DFT results

V5B6 in Pmma; r²SCAN; shear modulus: 250 GPa; Young's modulus: 582 GPa